Calculations on Mg on In's site at the In core of the 90° Shockley partial in InP (space group F-43m) (Burgers vector 1/6⟨112⟩, line along ⟨110⟩, glide plane (111), core structure: glide set, with the double-period reconstruction, one defect per 16.7 Å of line) with r²SCAN yield a shortest interatomic distance from Mg in the bulk crystal (charge state -1) of 2.53 angstrom and a Löwdin charge of Mg in the bulk, charge state -1 of 1.43 e. Calculations on Mg on Al's site at the P core of the 30° Shockley partial in AlP (space group F-43m, no. 216) (Burgers vector 1/6⟨112⟩, line along ⟨110⟩, glide plane (111), core structure: glide set, with its core atoms paired along the line, one defect per 15.5 Å of line) with r²SCAN yield a nearest-neighbor distance of Mg at the dislocation core, charge state -1 of 2.49 angstrom, a q_Löwdin(Mg) at the dislocation core, defect charge q = -1 of 1.45 e, a distance of the lowest-energy site from the dislocation core centre, charge state -1 of 1.8 angstrom and an excess Voronoi volume, in the undecorated dislocation core, of the lowest-energy site for defect charge -1 of 8.7 %.